| formula | space group | system | functional | remark | result |
|---|---|---|---|---|---|
| HfO2 | Pca21 | pair made of an oxygen monovacancy and scandium at the hafnium position, most favourable atomic arrangement for each defect charge | r²SCAN | not checked against measurements | defect relaxation volume in charge state +1 at E_F = E_VBM 0.4 Å^3; V_rel (q = +1, E_F = CBM) 2.2 Å^3; ∂E^f/∂ε_biax, (001) plane, tensile ε > 0, q = +1, E_F = VBM 43 meV/%; dE^f/dε under [100] uniaxial tension, charge state +1, E_F = E_V 9 meV/% |
| zinc-blende SiGe | - | interstitial vanadium atom, ordered alloy, at the energy minimum of the migration path | HSE | not checked against measurements | Ω_rel at q = 0 3.6 Å^3 |
| zinc-blende GaP | F-43m | Si on Ga's site next to a vacancy of Ga, in its lowest form at each charge | HSE | the spin is unsure; not checked against measurements | Ω_rel at q = 0 -12.7 Å^3; lower bound over defect orientations of the formation energy change per unit tensile biaxial strain in the (001) plane, defect charge 0 39 meV/%; (dE_f/dε_∥)_max over orientations, (001) biaxial strain, tension positive, q = 0 100 meV/%; strain sensitivity of the defect formation energy under [110] uniaxial tensile stress, signed minimum over orientations (q = 0) -11 meV/%; strain sensitivity of the defect formation energy under [110] uniaxial tensile stress, signed maximum over orientations (q = 0) 60 meV/% |
| MgO | Fm-3m | N on O's site next to Na on Mg's site, in its lowest form at each charge | r²SCAN | not checked against measurements | Ω_rel at q = 0 7.8 Å^3 |
| α-quartz GeO2 | - | sulfur at the oxygen position, most favourable atomic arrangement for each defect charge | r²SCAN | not checked against measurements | Ω_rel at q = 0 18.4 Å^3; strain derivative of the formation energy in charge state 0 under tensile biaxial strain in the (001) plane -65 meV/%; strain sensitivity of the defect formation energy under [100] uniaxial tensile stress, signed minimum over orientations (q = 0) -50 meV/%; strain sensitivity of the defect formation energy under [100] uniaxial tensile stress, signed maximum over orientations (q = 0) -8 meV/% |
| β-Si3N4 | P63/m | pair made of an interstitial oxygen atom and hafnium at the silicon position, most favourable atomic arrangement for each defect charge | HSE | not checked against measurements | defect relaxation volume in charge state -2 at E_F = E_VBM 14.8 Å^3; V_rel (q = -2, E_F = CBM) 10.4 Å^3; ∂E^f/∂ε_biax, (001) plane, tensile ε > 0, q = -2, E_F = VBM -340 meV/%; dE_f/dε for uniaxial stress ∥ [100] (ε > 0 in tension, q = -2, E_F = E_VBM, min. over orientations) -222 meV/%; max. dE_f/dε over orientations (uniaxial stress ∥ [100], tensile ε > 0, q = -2, E_F = E_VBM) 13 meV/% |
| β-Ga2O3 | C2/m | pair made of zinc at the gallium position and titanium at the gallium position, most favourable atomic arrangement for each defect charge | DD-r²SCAN | not checked against measurements | defect relaxation volume in charge state -1 at E_F = E_VBM 6.5 Å^3; V_rel (q = -1, E_F = CBM) -0.6 Å^3 |
| Si | - | pair made of an interstitial iron atom and a gold substitutional, most favourable atomic arrangement for each defect charge | r²SCAN | the spin is unsure | Ω_rel at q = 0 6.0 Å^3; lower bound over defect orientations of the formation energy change per unit tensile biaxial strain in the (001) plane, defect charge 0 -148 meV/%; (dE_f/dε_∥)_max over orientations, (001) biaxial strain, tension positive, q = 0 5 meV/%; strain sensitivity of the defect formation energy under [110] uniaxial tensile stress, signed minimum over orientations (q = 0) -75 meV/%; strain sensitivity of the defect formation energy under [110] uniaxial tensile stress, signed maximum over orientations (q = 0) 23 meV/% |
| Al3Zr | Pm-3m | pair made of a zirconium monovacancy and an interstitial oxygen atom | r²SCAN | - | relaxation volume V_rel calculated with a supercell of 216 lattice sites 2.1 Å^3; distance from the point-defect atom to the closest aluminum atom 1.78 Å; O–vacancy-centre distance 1.91 Å; QTAIM charge of the O defect atom -1.85 e |
| Cu2O | Pn-3m | interstitial P, in the lowest form on its migration path | r²SCAN | a rival form or path lies close; not checked against measurements | defect relaxation volume in charge state +1 at E_F = E_VBM 12.0 Å^3; V_rel (q = +1, E_F = CBM) 14.9 Å^3 |
| α-Al2O3 | R-3c | C on Al's site next to Ca on Al's site, in its lowest form at each charge | DD-r²SCAN | not checked against measurements | Ω_rel at q = 0 12.9 Å^3; strain derivative of the formation energy in charge state 0 under tensile biaxial strain in the (001) plane -337 meV/%; strain sensitivity of the defect formation energy under [100] uniaxial tensile stress, signed minimum over orientations (q = 0) -163 meV/%; strain sensitivity of the defect formation energy under [100] uniaxial tensile stress, signed maximum over orientations (q = 0) -77 meV/% |
| Ge | - | pair made of an interstitial hydrogen atom and a bismuth substitutional, most favourable atomic arrangement for each defect charge | DD-r²SCAN | - | Ω_rel at q = 0 19.5 Å^3; strain derivative of the formation energy in charge state 0 under tensile biaxial strain in the (001) plane -117 meV/%; strain sensitivity of the defect formation energy under [110] uniaxial tensile stress, signed minimum over orientations (q = 0) -67 meV/%; strain sensitivity of the defect formation energy under [110] uniaxial tensile stress, signed maximum over orientations (q = 0) -47 meV/% |